Computed values

## ZnSnInOx glass (Zn:Sn:In = 60:30:10)
r²SCAN with HSE06's shift results
remark: a learned potential made the glass
refractive index at a wavelength of 633 nm: 2.080

## non-crystalline In27.3Ge10.6O62.1
r²SCAN with HSE06's shift results
remark: a learned potential made the glass
refractive index at a wavelength of 633 nm: 2.022